Q: What does r2SCAN give for Si1 Ta2 V3 (space group P6₃/mmc)?
A: The mean on site force constant (Ta) is 172 N/m, the mean on site force constant (V) is 182 N/m and the mean on site force constant (Si) is 161 N/m.